Task: estimate the PBEsol+D3 result for a (110) surface slab of BPC2 (about 11 Å thick ({112} on the underlying tetragonal axes)).
Answer: calculated smallest direct gap 0.402 eV

Q: What does LAK give for an isolated sheet of Ge2CO2 [I-4m2, #119] (4 layers)?
A: The calculated smallest direct gap is 2.186 eV.

Q: What does HSE06 give for the Mg6SiSnGe(100) surface [Imm2, #44] (4.6 Å film)?
A: The calculated smallest direct gap is 0.941 eV.

Q: What does HSE06@PBE give for the (010) surface of Y2HfSiO7 [Cm] (4.6 Å film)?
A: The calculated smallest direct gap is 4.946 eV.